* Cu$_{2}$BrCl (Cm): PET-OMAD-S (machine-learned potential) CuCl–CuBr mixing energy (P63mc endmembers as reference) 2.664 meV/atom